## reaction WOCl₄(gas) + 1/2 CH₃CH(CH₃)OH(gas) ⟶ W(solid) + 3/2 CO(gas) + 4 HCl(gas)
RPBE//rev-vdW-DF2 results
remark: this method missed its lab check, putting depositions too far uphill
electronic reaction energy: 4.00 eV
reaction free energy with each gas at 1 bar (200 °C): 0.85 eV
reaction free energy with each gas at 1 bar (300 °C): 0.30 eV
reaction free energy with each gas at 1 bar (400 °C): -0.26 eV

## TiI₄(gas) + Si₂Cl₆(gas) + 5 H₂(gas) → TiSi₂(solid) + 6 HCl(gas) + 4 HI(gas)
rev-vdW-DF2 results
remark: this method missed its lab check, putting depositions too far uphill
electronic reaction energy: 7.15 eV
reaction free energy with each gas at 1 bar (200 °C): 4.89 eV
reaction free energy with each gas at 1 bar (300 °C): 4.44 eV
reaction free energy with each gas at 1 bar (400 °C): 4.01 eV

## the reaction Co(iPr-dad)2(g) + AlH(CH3)2(g) → CoAl(s) + 14/3 CH3CCH(g) + 4 HCN(g) + 49/6 H2(g), iPr-dad: 1,4-diisopropyl-1,4-diazabutadiene
RPBE//rev-vdW-DF2 results
remark: this method missed its lab check, putting depositions too far uphill
electronic reaction energy: 13.43 eV
reaction free energy with each gas at 1 bar (200 °C): 0.88 eV
reaction free energy with each gas at 1 bar (300 °C): -1.27 eV
reaction free energy with each gas at 1 bar (400 °C): -3.43 eV

## reaction ScCp2Cl(g) + 5/2 Si2Cl6(g) → ScSi(s) + 4 SiCl4(g) + 5 C2H2(g)
rev-vdW-DF2 results
remark: this method missed its lab check, putting depositions too far uphill
electronic reaction energy: 12.17 eV
reaction free energy with each gas at 1 bar (200 °C): 7.65 eV
reaction free energy with each gas at 1 bar (300 °C): 6.82 eV
reaction free energy with each gas at 1 bar (400 °C): 5.99 eV